{"formula": "TiFeSi", "sg": "P-62m", "xc": "r²SCAN", "modulus of elasticity in shear [GPa]": 100, "Young's modulus [GPa]": 248}
{"formula": "ScVC2", "sg": "P63/mmc", "xc": "r²SCAN", "modulus of elasticity in shear [GPa]": 151, "Young's modulus [GPa]": 367}
{"formula": "FeWP", "sg": "Pnma, No. 62", "xc": "r²SCAN", "modulus of elasticity in shear [GPa]": 130, "Young's modulus [GPa]": 342}
{"formula": "Ge₂SiO₆", "sg": "P4₂/mnm, No. 136", "xc": "r2SCAN+rVV10", "modulus of elasticity in shear [GPa]": 172, "Young's modulus [GPa]": 427}